{"compound": "NH₃-mediated Si–Ge bond hydrolysis in SiH₂(OH)–GeH₃ (SiGe cluster model) in water", "system": "plus 3 explicit H2O, etchant conc. 1 M, proceeding associatively", "method": "LC-ωPBE-D3(BJ)/SMD//B3LYP-D4", "remark": "this method missed its lab check; the change with temperature is unreliable; ωB97M-V's barriers for Ge and SiGe are far above those from measured etch rates", "per-bond log10 TST rate (rate in s⁻¹) for 1 M etchant at T = 80 °C": 2.6}
{"compound": "Si–O bond-breaking reaction of the SiO₂ model cluster Si(OSiH₃)₂F-OSiH₃ with HO₂⁻ (O–O bond retained) in water", "system": "plus 3 explicit H2O, etchant conc. 1 M, proceeding associatively", "method": "LC-ωPBE-D3(BJ)/SMD//B3LYP-D4", "remark": "this method missed its lab check; the change with temperature is unreliable; another of the molecules may react from a side branch more easily", "per-bond log10 TST rate (rate in s⁻¹) for 1 M etchant at T = 80 °C": 3.0}
{"compound": "Si–O bond cleavage in SiF₃-OSi(OH)₃ (a cluster model of SiO₂) by HF₂⁻ in aqueous solution", "system": "1 extra explicit H2O, 1 M etchant, associative mechanism", "method": "DLPNO-CCSD(T)/CBS//B3LYP-D4 plus ωB97M-V/SMD solvation", "remark": "this method missed its lab check; the change with temperature is unreliable; with so few waters the barrier may be far off", "per-bond log10 TST rate (rate in s⁻¹) for 1 M etchant at T = 80 °C": 6.6}
{"compound": "aq. HO₂⁻ oxidation of Si(SiH₃)F₂-SiH₃ (Si-Si bond, Si cluster model)", "system": "microsolvated by 4 additional H2O, c(etchant) = 1 mol/L, oxidation in multiple steps", "method": "LC-ωPBE-D3(BJ)/SMD//B3LYP-D4", "remark": "this method missed its lab check; the change with temperature is unreliable; a deeper minimum may come first, from which it would be higher", "per-bond log10 TST rate (rate in s⁻¹) for 1 M etchant at T = 80 °C": 5.5}
{"compound": "the aqueous cleavage of the Si-N bond of Si(NH2)3-NH2 (a cluster model of silicon nitride) by HF", "system": "no further explicit waters, etchant at 1 mol/L, associative path", "method": "ωB97M-V/C-PCM//B3LYP-D4", "remark": "this method missed its lab check; the change with temperature is unreliable; ωB97M-V's Si-N barriers are far below those from measured etch rates", "per-bond log10 TST rate (rate in s⁻¹) for 1 M etchant at T = 80 °C": 7.6}
{"compound": "the aqueous oxidation of the Si-Si bond of SiF3-SiH3 (a cluster model of silicon) by H2O2 with NH3", "system": "3 further explicit waters, etchant at 1 mol/L, its parts already together, multistep oxidation", "method": "LC-ωPBE-D3(BJ)/SMD//B3LYP-D4", "remark": "this method missed its lab check; the change with temperature is unreliable; a deeper minimum may come first, from which it would be higher", "log10(k_Eyring/s⁻¹) per bond at 80 °C with 1 mol/L pre-associated etchant": 4.5}
{"compound": "rupture of the Si–N linkage of SiF₃–NHSiF₃ (a molecular model of silicon nitride) by HF and H₃O⁺ acting together in water", "system": "reactants plus 3 explicit H2O, preformed etchant complex conc. 1 M, associative mechanism", "method": "LC-ωPBE-D3(BJ)/SMD//B3LYP-D4", "remark": "this method missed its lab check; the change with temperature is unreliable; rough, as its top isn't a saddle; ωB97M-V's Si-N barriers are far below those from measured etch rates", "log10(k_Eyring/s⁻¹) per bond at 80 °C with 1 mol/L pre-associated etchant": 6.6}
{"compound": "wet-etch step in which aqueous HF₂⁻ cleaves the Si-Si bond of the Si(OSiH₃)(SiH₃)₂-SiH₃ cluster representing the silicon underlying the native oxide", "system": "plus 3 explicit H2O, etchant conc. 1 M, proceeding associatively", "method": "PBE0-D3(BJ)/SMD//B3LYP-D4", "remark": "this method missed its lab check; the change with temperature is unreliable", "per-bond log10 TST rate (rate in s⁻¹) for 1 M etchant at T = 80 °C": -1.6}
{"compound": "the aqueous cleavage of the Si-H bond of SiH(GeH3)2-H (a cluster model of SiGe) by NH2O⁻", "system": "3 further explicit waters, etchant at 1 mol/L, associative path", "method": "PBE0-D3(BJ)/SMD//B3LYP-D4", "remark": "this method missed its lab check; the change with temperature is unreliable", "per-bond log10 TST rate (rate in s⁻¹) for 1 M etchant at T = 80 °C": 0.5}
{"compound": "the aqueous cleavage of the Si-N bond of SiH(OH)2-NHSiH3 (a cluster model of silicon nitride) by HF with HCl", "system": "3 further explicit waters, etchant at 1 mol/L, its parts already together, associative path", "method": "LC-ωPBE-D3(BJ)/SMD//B3LYP-D4", "remark": "this method missed its lab check; the change with temperature is unreliable; ωB97M-V's Si-N barriers are far below those from measured etch rates", "log10(k_Eyring/s⁻¹) per bond at 80 °C with 1 mol/L pre-associated etchant": 7.4}
{"compound": "cleavage of the Nb–O bond by H₃PO₄ in water for the NbO(OH)₂-ONbO(OH)₂ cluster model of Nb₂O₅", "system": "3 additional explicit water molecules, 1 M etchant, pathway in which the metal first binds the incoming group", "method": "r2SCAN-D4/SMD//B3LYP-D4", "remark": "this method missed its lab check; the change with temperature is unreliable; the metal has fewer neighbors than in many solids, so may react far more easily than its film; the metal may hold too few waters; ωB97M-V's barriers on metals are below measured ones; forms with a further bridge, which can be much lower, were left out", "per-bond log10 TST rate (rate in s⁻¹) for 1 M etchant at T = 80 °C": 7.8, "per-bond log10 TST rate (rate in s⁻¹) for 1 M etchant at T = 160 °C": 8.6}
{"compound": "the aqueous cleavage of the Ga-P bond of Ga(OH)2(H2O)-PH2 (a cluster model of GaP) by H3PO4", "system": "3 further explicit waters, etchant at 1 mol/L, a path on which the metal first binds the new group", "method": "ωB97M-V/SMD//B3LYP-D4", "remark": "this method missed its lab check; the metal has fewer neighbors than in many solids, so may react far more easily than its film; the metal may hold too few waters; ωB97M-V's barriers on metals are below measured ones", "per-bond log10 TST rate (rate in s⁻¹) for 1 M etchant at T = 25 °C": 0.7}
{"compound": "aqueous-phase H₂O₂ oxidation of the Si-Si bond in a Si(SiH₃)(SnH₃)(OH)-SiH₃ cluster representing SiGeSn", "system": "microsolvated by 3 additional H2O, c(etchant) = 1 mol/L, oxidation in multiple steps", "method": "PBE0-D3(BJ)/SMD//B3LYP-D4", "remark": "this method missed its lab check; the change with temperature is unreliable", "per-bond log10 TST rate (rate in s⁻¹) for 1 M etchant at T = 80 °C": -3.1}
{"compound": "H₂O₂/F⁻ oxidation of the Ge-Ge bond in GeH(GeH₃)₂-GeH₃, a cluster model of germanium, in water", "system": "3 extra explicit H2O, preassociated etchant at 1 mol/L, concerted oxidation", "method": "LC-ωPBE-D3(BJ)/SMD//B3LYP-D4", "remark": "this method missed its lab check; the change with temperature is unreliable; ωB97M-V's barriers for Ge and SiGe are far above those from measured etch rates", "log10(k_Eyring/s⁻¹) per bond at 80 °C with 1 mol/L pre-associated etchant": -16.7}
{"compound": "Si–Br bond rupture by F⁻(aq) in the post-halogen-etch silicon model cluster Si(SiH₃)₃–Br", "system": "plus 4 explicit H2O, etchant conc. 1 M, proceeding associatively", "method": "PBE0-D3(BJ)/SMD//B3LYP-D4", "remark": "this method missed its lab check; the change with temperature is unreliable; rough, as its top isn't a saddle", "per-bond log10 TST rate (rate in s⁻¹) for 1 M etchant at T = 80 °C": 6.8}
{"compound": "F⁻-induced Ge–N scission under aqueous conditions in the GeF₃-NH₂ cluster model of an oxidized germanium nitride surface", "system": "plus 3 explicit H2O, etchant conc. 1 M, proceeding associatively", "method": "PBE0-D3(BJ)/SMD//B3LYP-D4", "remark": "this method missed its lab check; the change with temperature is unreliable", "per-bond log10 TST rate (rate in s⁻¹) for 1 M etchant at T = 80 °C": 2.5}